HSEsol run on Pt3Pd3Ag3In2Ga (Cmm2) finished: calculated E_gap = 0.00 eV